formula	symmetry	case	functional	remark	result
the gas-phase reaction AlMe2(OiPr) + HF → AlMeF(OiPr) + CH4	-	-	transition-state theory on ωB97M-V//PBE0-D3(BJ)	not checked against measurements; the reactants first form a complex; the barrier from the reactants' complex may be much higher	log10 of the pseudo-first-order rate constant in s⁻¹ at 100 Pa of co-reactant and 200 °C 4.5; log10 of the pseudo-first-order rate constant in s⁻¹ at 100 Pa of co-reactant and 300 °C 4.2; log10 of the pseudo-first-order rate constant in s⁻¹ at 100 Pa of co-reactant and 400 °C 3.9
B20 RuSi	-	Al interstitial	r2SCAN	may be far off, from a poor partition	aluminum Bader net charge at a total defect charge of +3 2.21 e; aluminum Bader net charge at a total defect charge of +2 2.21 e
an extra Ni atom in amorphous Ni50Zr50	-	relaxed from the largest voids, mean over sites	r2SCAN	not checked against measurements; a learned potential made the glass; some hops end in hardly any well	insertion energy at the transition state of the easiest hop, with respect to bulk Ni 0.33 eV
L12 LuPt$_3$	Pm-3m	after r2SCAN structural relaxation	HSE06	-	mean Fermi velocity v$_F$ 6.48 ×10⁵ m/s
the reaction cyclo[C(CC)CCC(CH3)(O)CHCH]* → CH3C(O)CHCHC(CC)CC* on Ru(10-11)	-	-	rev-vdW-DF2	this method missed its lab check	E$_a$ from the adsorbed reactant 0.82 eV
single silicon solute atom on a substitutional site 5.2 Å below the (111) surface of molybdenum	-	-	r²SCAN+rVV10 on rescaled rev-vdW-DF2 geometries	the same calculation in rev-vdW-DF2 missed its lab check on pure metals	E$_{sub}$ (Si replacing Mo, solid Si and Mo as references) -0.10 eV
gaseous CoH(CO)2	-	name: dicarbonylhydridocobalt	r²SCAN-D4//ωB97X-D3(BJ)	not checked against measurements	vertical ionization potential 8.76 eV; adiabatic ionization energy 7.79 eV; EA_v 1.21 eV
SiCl$_2$(a) → SiCl(a) + Cl(a) on the Si-terminated (110) face of Mo$_3$Si	-	-	RPBE//rev-vdW-DF2	-	E$_a$ from the adsorbed reactant 0.31 eV; transition-state energy relative to the gas-phase reactant -1.35 eV
a regular Si-Si bond near the interface of SiO2 on Si(001) (model 3)	-	1.6 Å into the Si from interface 1, at a site bonded to 1 O + 3 Si	HISS	one site in one model; a metastable level in HSE06; the same calculation in HSE06 missed its lab check	thermodynamic charge-state transition energy (+2/+1) from the top of the silicon valence band 0.01 eV
bilayer of GaSe-type Ga2SSe (Se-Ga-Ga-S from the bottom) on H-MoTe2 in AbA CaaC stacking	-	stacking sequence read from the bottom up, capital letters denote anions, lattice-matched by strain	rev-vdW-DF2	not checked against measurements	E$_v$ vs. top-surface vacuum level -5.362 eV; vacuum-aligned CBM (top-side vacuum reference) -4.403 eV
a-InGaZnO$_4$	-	Ga atom (bonded to 5 O; to 4 O without the defect; 2.42 Å from the defect) at interstitial H (charge -1; as a hydroxyl; nearest metals Ga at 2.2 Å, Zn at 2.4 Å, Ga at 2.4 Å, In at 2.9 Å and Ga at 3.0 Å)	r2SCAN	not checked against measurements; a learned potential made the glass; metals trap two of the electrons, and in HSE06 such forms are almost never as stable as charge +1; includes a lasting rearrangement of the glass; without the cell's charged background, about 0.2 eV higher per unit of positive charge; with the core hole its sign may differ	initial-state ΔBE(Ga 1s) vs. the Ga mean in the defect-free film -0.18 eV; initial-state gallium 1s core-electron binding energy minus that of the same atom without the defect 0.05 eV
SiO2 on Si3N4	-	Si atom (bonded to 3 O at 1.61 to 1.63 Å and 1 N at 1.71 Å; 2.5 Å into the amorphous SiO2 from the interface) in a stack	PBEsol ΔSCF on HSE06 geometries	atoms' shifts narrowly missed their lab check; one small model of the interface; the frozen core made Si's shifts 12% too large in test molecules; includes this model's interface dipole	E$_B$ − ⟨E$_B$⟩ for Si 2p (average taken inside the amorphous Si$_3$N$_4$) 1.23 eV; initial-state contribution to the Si 2p core-level shift relative to the mean line inside the amorphous Si$_3$N$_4$ 0.49 eV; final-state (relaxation) component of the Si 2p chemical shift referenced to the mean peak position inside the amorphous Si$_3$N$_4$ 0.74 eV
dissociation of adsorbed SiClF into adsorbed SiF and Cl on Ni/Si-terminated NiSi(010) (b < a < c setting)	-	-	optB88-vdW//rev-vdW-DF2	not checked against measurements	energy change of the surface reaction, each species adsorbed on its own -0.27 eV
α-quartz SiO$_2$	-	Ge–P complex (Ge$_\text{Si}$–P$_\text{Si}$), charge 0, spin 1/2, about C1 symmetry, nucleus: O with 1 Si at 1.60 Å and 1 Ge at 1.78 Å, 1.78 Å from the atom with the most spin, the higher in isotropic coupling's size of 2 such	HSE06	this charge is never the stable one	smallest-magnitude principal value of the ¹⁷O hyperfine tensor -73.0 MHz; ¹⁷O A-tensor eigenvalue of intermediate magnitude -73.2 MHz; principal component of A(¹⁷O) with the largest absolute value -90.1 MHz; A$_{iso}$^core(¹⁷O) 2.75 MHz
a-InGaZnO (In:Ga:Zn = 2:1:1)	-	Ga atom (bonded to 4 O; to 6 O without the defect; 3.73 Å from the defect) at an O vacancy (charge +2; the missing O was bonded to 4 In; nearest metals In at 2.1 Å, In at 2.2 Å, In at 2.6 Å, In at 2.9 Å and In at 3.5 Å)	r2SCAN	such values missed their lab check; a learned potential made the glass	⁷¹Ga quadrupolar coupling constant C_Q 14.7 MHz; EFG asymmetry parameter η 0.53
gaseous GaH2(NiPr2)	-	name: (diisopropylamido)dihydridogallium	binary-encounter-Bethe (BEB) theory on Hartree-Fock orbitals with an ωB97M-V threshold	not checked against measurements	electron-impact ionization rate constant (Maxwellian EEDF, T$_e$ = 2 eV) 5.7e-16 m³/s; electron-impact ionization rate constant (Maxwellian EEDF, T$_e$ = 3 eV) 4.1e-15 m³/s; electron-impact ionization rate constant (Maxwellian EEDF, T$_e$ = 5 eV) 2.7e-14 m³/s; electron-impact ionization rate constant (Maxwellian EEDF, T$_e$ = 10 eV) 1.4e-13 m³/s